Calculated properties

formula	symmetry	case	functional	remark	surface energy per unit area [J/m^2]
Y₂SbTe(110)	No. 123	9.2 Å slab	HISS+SOC	doubtful: it includes the strain energy of another functional's geometry	0.51
Ni₂Y₂Se(10-11)	No. 166	13.4 Å slab	HISS	doubtful: it includes the strain energy of another functional's geometry	1.29
AlFeMnW(110)	No. 216	6.2 Å slab	DFT-PBEsol	-	3.05
SrGeF6	R-3m	(11-20) surface, 10.7 Å film	DFT-PBEsol	-	0.18
La5AgIn4	P4/mmm	(110) surface, 10.4 Å film	DFT-r2SCAN	-	0.76
CuPdIrTi(110)	No. 216	4.3 Å slab	HSE12s	doubtful: it includes the strain energy of another functional's geometry	1.97
ScNaCs₂H₆(110)	No. 225	12.5 Å slab	DFT-r2SCAN	-	0.33
PtCuGa4	P4/mmm	(101) surface, 6.7 Å film	DFT-HSE06	doubtful: it includes the strain energy of another functional's geometry	0.87
Be2Zn3Se5	R3m	(11-20) surface, 7.7 Å film	r2SCAN+SOC	doubtful: it includes the strain energy of another functional's geometry	0.39
SnTe3	P4/mmm	(110) surface, 12.6 Å film	DFT-PBEsol	-	0.19
PdNa₂H₆(111)	No. 225	16.7 Å slab	DFT-HSE06	-	0.17
WNi2	P6/mmm	(10-10) surface, 14.0 Å film	DFT-PBEsol	-	3.04
CrInO₃(10-11)	No. 148	8.6 Å slab	DFT-PBEsol	-	1.10
YMg₄Ca₅(110)	No. 123	8.2 Å slab	DFT-r2SCAN	-	0.61
HfNiAuAl	P-3m1	(10-10) surface, 3.7 Å film	WC	doubtful: it includes the strain energy of another functional's geometry	2.48
Ca5PdAg4	P4/mmm	(110) surface, 7.6 Å film	PET-OMAD-S (machine-learned potential)	-	0.63
Zr₂N₂O(010)	No. 12	4.3 Å slab	DFT-r2SCAN	-	1.19
RbSb(001)	No. 19	6.4 Å slab	DFT-HSE06	-	0.14
ordered In₀.₅Ga₀.₅O(11-20)	No. 166	4.5 Å slab	DFT-PBEsol	-	1.30
Zr₈CN₂(010)	No. 12	3.8 Å slab	r2SCAN+D3(BJ)	-	2.22
GaRbP(010)	No. 12	5.9 Å slab	DFT-r2SCAN	-	0.40
CdCu₂GeSeTe₃(010)	No. 8	8.5 Å slab	N12	doubtful: it includes the strain energy of another functional's geometry	0.34
GaAl3P2Sb2	Cm	(010) surface, 4.1 Å film	TM	doubtful: it includes the strain energy of another functional's geometry	0.61
Ti3Fe2Pd	P4/mmm	(110) surface, 10.1 Å film	DFT-r2SCAN	-	2.31